Simulation summary

When SrMg2InAl (I4mm) is calculated with r2SCAN, the out-of-plane (c-axis) ρλ product is 14.37 10⁻¹⁶ Ω m².
When Ag₂Al₃ (I4/mmm, #139) (with the lattice vectors of Ru₂Al₃) is calculated with PBEsol, the out-of-plane (c-axis) ρλ product is 8.785 10⁻¹⁶ Ω m².
When ordered Sr₀.₅Ca₁.₅Ga (P4mm, #99) is calculated with PBEsol, the out-of-plane (c-axis) ρλ product is 16.49 10⁻¹⁶ Ω m², the Poisson's ratio (Hill) is 0.215, the isotropic aggregate VP is 4.063 km/s, the transverse wave speed cT in a polycrystalline solid is 2.449 km/s and the Debye temperature from elastic constants is 258.1 K.
When YTaSb (P4/nmm, #129) (with the lattice vectors of YHfSb) is calculated with PBEsol, the out-of-plane (c-axis) ρλ product is 32.79 10⁻¹⁶ Ω m².